Task: estimate the DFT (PBE) result for neutral interstitial Ca (Ca_{i}) in CaBe2Ge2 (P4/nmm) (30-atom cell).
Answer: largest shift of a host atom 1.328 Å

Task: estimate the r2SCAN meta-GGA result for a neutral F interstitial in hexagonal La2O3 (P-3m1) (30-atom cell).
Answer: largest shift of a host atom 0.152 Å

Q: What does DFT (PBE) give for neutral C at an interstitial site (C_{i}) in Ti2AlN MAX phase (32-atom cell)?
A: The largest shift of a host atom is 0.179 Å.

Task: estimate the DFT (PBEsol) result for neutral Cu at an interstitial site (Cu_{i}) in ordered Hf0.75Zr0.25O2 (Pmm2) (24-atom cell).
Answer: largest shift of a host atom 0.196 Å

Task: estimate the DFT (PBE) result for neutral O at an interstitial site (O_{i}) in B1 lanthanum arsenide (32-atom cell).
Answer: largest shift of a host atom 0.326 Å

Task: estimate the DFT (PBE) result for neutral interstitial Si (Si_{i}) in ordered Ge2.5Si0.5N4 (I-4) (28-atom cell).
Answer: largest shift of a host atom 1.016 Å

Task: estimate the DFT (PBEsol) result for a neutral H interstitial in Ge2SiN4 (Cc) (28-atom cell).
Answer: largest shift of a host atom 0.119 Å

Q: What does r2SCAN meta-GGA give for neutral interstitial S (S_{i}) in RuGeS (Pmn2_1) (24-atom cell)?
A: The largest shift of a host atom is 1.171 Å.

Task: estimate the rev-vdW-DF2 result for a neutral missing Te atom (VTe) (site 4 of 4) in ordered Sn0.2Ge0.8Se0.2Te0.8 (Cm) (30-atom cell).
Answer: largest shift of a host atom 0.659 Å

Task: estimate the DFT (PBEsol) result for a neutral missing B atom (VB) in CrB-type nickel monoboride (24-atom cell).
Answer: largest shift of a host atom 0.090 Å

Task: estimate the DFT (PBEsol) result for neutral interstitial In (In_{i}) in ordered In0.5Sc0.5N (P3m1) (under -1% of biaxial strain in the (0001) plane, 36-atom cell).
Answer: largest shift of a host atom 1.080 Å

Q: What does r2SCAN+D3(BJ) give for neutral interstitial Ga (Ga_{i}) in ordered GaSe0.5S0.5 (P-6m2) (32-atom cell)?
A: The largest shift of a host atom is 0.212 Å.

Task: estimate the DFT (PBE) result for neutral B at an interstitial site (B_{i}) in ZrNb3C4 (R-3m) (32-atom cell).
Answer: largest shift of a host atom 0.462 Å

Q: What does DFT (PBE) give for a neutral missing P atom (VP) in CaAg2P2 (I4/mmm) (25-atom cell)?
A: The largest shift of a host atom is 0.168 Å.

Q: What does DFT (PBEsol) give for a neutral missing O atom (VO) in ordered Sr0.5Ca0.5CuO2 (P4/mmm) (32-atom cell)?
A: The largest shift of a host atom is 0.147 Å.

Q: What does DFT (PBE) give for neutral interstitial O (O_{i}) in gadolinia (Ia-3) (40-atom cell)?
A: The largest shift of a host atom is 0.222 Å.

Task: estimate the PBE+D3(BJ) result for neutral F at an interstitial site (F_{i}) in Sn2GeSe6 (C2/m) (27-atom cell).
Answer: largest shift of a host atom 1.653 Å

Q: What does DFT (PBEsol) give for neutral interstitial O (O_{i}) in ordered Mg0.25Zn0.75O (Pm) (32-atom cell)?
A: The largest shift of a host atom is 0.772 Å.

Task: estimate the DFT (PBEsol) result for a neutral F interstitial in Ba2CaWO6 (I4/m) (30-atom cell).
Answer: largest shift of a host atom 1.186 Å

Task: estimate the r2SCAN meta-GGA result for a neutral H interstitial in NaHS (P21/m) (36-atom cell).
Answer: largest shift of a host atom 0.362 Å

Task: estimate the DFT (PBEsol) result for a neutral O interstitial in Y2TaNbO8 (C2) (24-atom cell).
Answer: largest shift of a host atom 0.581 Å

Q: What does DFT (PBEsol) give for neutral interstitial Sn (Sn_{i}) in SnSi2Ge3 (Cm) (36-atom cell)?
A: The largest shift of a host atom is 2.755 Å.

Q: What does DFT (PBE) give for a neutral H interstitial in InGaN2 (P-4m2) (32-atom cell)?
A: The largest shift of a host atom is 0.189 Å.

Task: estimate the PBE+D3(BJ) result for neutral H at an interstitial site (H_{i}) in MoTaS4 (P-6m2) (24-atom cell).
Answer: largest shift of a host atom 0.165 Å